Simulation summary

Rb2PtBrCl3 [Amm2] by r2SCAN+rVV10 => energy spacing of the two uppermost valence bands 0.05 eV
NaTiVO5 [C2/c] by r2SCAN => energy spacing of the two uppermost valence bands 0.00 eV
C10H12Br2O2 [P-1] by r2SCAN+rVV10 => energy spacing of the two uppermost valence bands 0.04 eV
Ca2LaTaO6 [C2/m] by r2SCAN => energy spacing of the two uppermost valence bands 0.11 eV